crystal & case & method & remark & result \\
\hline
Si$_3$H$_8$ on Si-precovered (13.7 nm⁻²), Si-terminated NbSi$_2$(10-12) & 1.53 nm² cell & RPBE//rev-vdW-DF2 & the same calculation in rev-vdW-DF2 missed its lab check on clean surfaces; the layer has a lower arrangement that the search missed & ΔE$_{ads}$ (negative for stable adsorption) 0.35 eV \\
MoCl$_5$ adsorbed on Cl-terminated Si(111), with one Cl on each top Si atom & coverage 0.87 per nm², intact & HSE06-D3//r2SCAN+rVV10 & not checked against measurements; the gap nearly closes, so it's sensitive to the cell and method & binding energy to the surface (negative if bound) -0.48 eV \\
CH3COOH/GaP(110) (clean surface) & coverage 0.80 per nm², intact & RPBE-D3//r2SCAN+rVV10 & the same calculation in r2SCAN+rVV10 missed its lab check & binding energy to the surface (negative if bound) -0.82 eV \\
AlH(CH$_3$)$_2$ adsorbed on the CH$_2$CHCH$_2$-precovered (3.2 nm⁻²), Al/Ni-terminated NiAl(110) surface & 0.94 nm² cell & rev-vdW-DF2 & this method missed its lab check on clean surfaces & ΔE$_{ads}$ (negative for stable adsorption) -1.74 eV; E$_{ads}$ − E$_{ads}$(clean surface), positive if weaker 0.04 eV \\
ZnEt2 adsorbed on fluorinated α-Al2O3(0001), with 5.1 terminal F and 5.1 bridging F per nm² & coverage 0.73 per nm², intact & rev-vdW-DF2//r2SCAN+rVV10 & not checked against measurements; at best metastable, as a reacted form is lower in r2SCAN+rVV10; a bond of the surface opens & binding energy to the surface (negative if bound) -0.52 eV \\
SiMe2(NMe2)2 adsorbed on hydroxylated bixbyite In2O3(111), with 3.4 bridging OH per nm² & coverage 0.56 per nm², intact & RPBE-D3//r2SCAN+rVV10 & not checked against measurements & binding energy to the surface (negative if bound) -1.14 eV \\
adsorbed O$_2$ on a bare monoclinic ZrO$_2$ (001) surface & coverage 0.93 per nm², intact & HSE06-D3//r2SCAN+rVV10 & not checked against measurements; the surface is metastable, as it has a lower form & binding energy to the surface (negative if bound) -0.17 eV \\
atomic N adsorbed on AlN(10-10), with one NH2 on each top Al and one H on each top N & coverage 1.08 per nm² & ωB97M-V//r2SCAN+rVV10 & not checked against measurements; at best metastable, as a reacted form is lower in r2SCAN+rVV10 & binding energy to the surface (negative if bound) -0.12 eV; E$_{ad}$ referenced to 0.5 N$_2$ 4.89 eV \\
SiMe3(NMe2) adsorbed on GaN(0001), with three F for every four top Ga atoms & coverage 0.95 per nm², intact & rev-vdW-DF2//r2SCAN+rVV10 & not checked against measurements; the slab has an unscreened polarization field; a bond of the surface opens & binding energy to the surface (negative if bound) -1.57 eV \\
ZrCp(NMe2)3 adsorbed on bare β-Ga2O3(010) & coverage 0.73 per nm², intact & HSE06-D3//r2SCAN+rVV10 & not checked against measurements; the surface is metastable, as it has a lower form; a bond of the surface opens & binding energy to the surface (negative if bound) -4.82 eV \\
SiCl$_4$ adsorbed on a MnP-type RhSi(011) slab (axes b < a < c), Si-terminated and precovered with 20.2 Rh per nm² & 1.58 nm² cell & optB88-vdW//rev-vdW-DF2 & the same calculation in rev-vdW-DF2 missed its lab check on clean surfaces & ΔE$_{ads}$ (negative for stable adsorption) -0.89 eV \\
Co(Me-amd)2 adsorbed on Co/Si-terminated CoSi(100) precovered with 6.4 Cl per nm² & 1.56 nm² cell, Me-amd: N,N'-dimethylacetamidinate & RPBE//rev-vdW-DF2 & the same calculation in rev-vdW-DF2 missed its lab check on clean surfaces & ΔE$_{ads}$ (negative for stable adsorption) 1.35 eV \\
adsorbed SiH$_2$I$_2$ on an unsupported WSe$_2$ monolayer & coverage 0.66 per nm², intact & r2SCAN+rVV10 & not checked against measurements & binding energy to the surface (negative if bound) -0.43 eV \\
CH$_3$N(CH$_3$)CH$_2$CHCH$_2$ on (010)-oriented NiSi with a mixed Ni/Si terminating layer (crystal axes chosen so that b < a < c) & - & optB88-vdW//rev-vdW-DF2 & the same calculation in rev-vdW-DF2 missed its lab check & ΔE$_{ads}$ (negative for stable adsorption) -2.85 eV; formation energy (gas-phase references: CH$_4$, NH$_3$, H$_2$) 2.45 eV \\
W(NtBu)2(NMe2)2 adsorbed on bare hexagonal La2O3(0001) & coverage 0.62 per nm², intact & rev-vdW-DF2//r2SCAN+rVV10 & not checked against measurements & binding energy to the surface (negative if bound) -1.73 eV \\
SiCl4 adsorbed on Si-terminated tetragonal MoSi2(112) precovered with 4.0 PF3 per nm² & 1.24 nm² cell & rev-vdW-DF2 & this method missed its lab check on clean surfaces; the surface itself rearranges; the layer rearranges into a lower form than its reference; an adsorbed state may be short-lived; the layer has a lower arrangement that the search missed; the search may have missed a lower arrangement of the layer & ΔE$_{ads}$ (negative for stable adsorption) -0.33 eV; E$_{ads}$ − E$_{ads}$(clean surface), positive if weaker 0.08 eV \\
AlH$_2$(N(CH$_3$)$_2$) adsorbed on Al-terminated Ni$_2$Al$_3$(10-11) & - & RPBE//rev-vdW-DF2 & the same calculation in rev-vdW-DF2 missed its lab check & ΔE$_{ads}$ (negative for stable adsorption) -1.81 eV; formation energy relative to Al(s), CH$_4$(g), NH$_3$(g) and H$_2$(g) 0.96 eV \\
H2O adsorbed on Si-terminated NiSi2(111) precovered with 15.6 Si per nm² & 1.15 nm² cell & optB88-vdW//rev-vdW-DF2 & the same calculation in rev-vdW-DF2 missed its lab check on clean surfaces & ΔE$_{ads}$ (negative for stable adsorption) -0.21 eV \\
HI* on Al/Cu-terminated η2-CuAl(001), Miller indices in the b < c < a setting & - & RPBE//rev-vdW-DF2 & the same calculation in rev-vdW-DF2 missed its lab check; some starts fell apart, so it may be short-lived & ΔE$_{ads}$ (negative for stable adsorption) 0.02 eV \\
IrCl(CO)$_3$/IrSi(011) (b < a < c setting, Si-terminated) with 7.6 Cl/nm² preadsorbed & 1.57 nm² cell & rev-vdW-DF2 & this method missed its lab check on clean surfaces; a bond is so stretched that an adsorbate may be little more than its pieces; the layer rearranges into a higher form than its reference, and a lower one may exist; an adsorbed state may be short-lived; it may split as it lands & ΔE$_{ads}$ (negative for stable adsorption) -0.71 eV; E$_{ads}$ − E$_{ads}$(clean surface), positive if weaker 2.25 eV \\
Si2H6 adsorbed on Si-terminated HfSi(210) (axes b < c < a) & - & rev-vdW-DF2 & this method missed its lab check; an adsorbate has partly split & ΔE$_{ads}$ (negative for stable adsorption) -2.05 eV; reaction energy of formation from gaseous SiH$_4$ and gaseous H$_2$ -1.94 eV \\
SiH(NMe2)3 adsorbed on bare Cu(100) & coverage 0.99 per nm², intact & rev-vdW-DF2 & the same calculation in r2SCAN+rVV10 missed its lab check & binding energy to the surface (negative if bound) -1.00 eV \\
SiH2Cl2 adsorbed on diamond(111), with one H on each top C atom & coverage 1.14 per nm², intact & ωB97M-V//r2SCAN+rVV10 & not checked against measurements & binding energy to the surface (negative if bound) -0.36 eV \\
CH$_3$NCH$_2$ adsorbed on Al-terminated Al$_3$Ti(110) precovered with 11.4 C per nm² & 1.4 nm² cell & rev-vdW-DF2 & this method missed its lab check on clean surfaces; the surface itself rearranges; may include a further rebuilding of the surface & ΔE$_{ads}$ (negative for stable adsorption) -2.39 eV; E$_{ads}$ − E$_{ads}$(clean surface), positive if weaker -1.03 eV \\